compound  space group  system  method  calculated bandgap [eV]  experimental value
trigonal ordered Mg₀.₂₅Zn₀.₇₅Se₀.₅Te₀.₅  P3m1, no. 156  biaxially strained by -1.2% in the (0001) plane  DFT-r2SCAN  1.25  -
SnO  Pmn21  +3.6% shear strain between [100] and [001]  GLLB-SC  2.56  unstrained SnO (P4/nmm): band gap = 0.7 eV (indirect, optical absorption)
trigonal SrRh₂Sb₂  P3₂21, no. 154  -  HLE17  0.00  -
monoclinic CdThBr₆  C2/m, no. 12  -  r2SCAN+D3(BJ)  3.41  -
monoclinic ordered Nb₂CSe₀.₅S₀.₅Te  Cm, no. 8  -  optPBE-vdW  0.00  -
rhombohedral Li₄HgSb₂  R3̄m, no. 166  -  DD-r2SCANH  1.24  -
beta-Ge3N4  P63/m  -2% biaxial strain in the (10-10) plane  M05-2X  7.28  -
trigonal NaTlAg₂Te₂  P3̄m1, no. 164  lattice parameters set to NaTlAu₂Te₂ values  DFT-PBEsol  0.21  -